Computed values

1. a-InGaZnO₄ (cooling rate 270 K/ps), O atom (bonded to 1 In and 2 Ga; 3.48 Å from the defect) at interstitial H (charge +1; as a hydroxyl; nearest metals In at 2.7 Å, Zn at 2.8 Å, In at 2.8 Å, In at 3.1 Å and In at 3.1 Å): r2SCAN meta-GGA (remark: not checked against measurements; a learned potential made the glass; includes a lasting rearrangement of the glass; without the cell's charged background, about 0.2 eV higher per unit of positive charge; with the core hole its sign may differ) initial-state O 1s binding-energy shift (relative to its element's mean in the defect-free film) 0.50 eV, initial-state O 1s binding-energy shift (relative to the same atom without the defect) 0.07 eV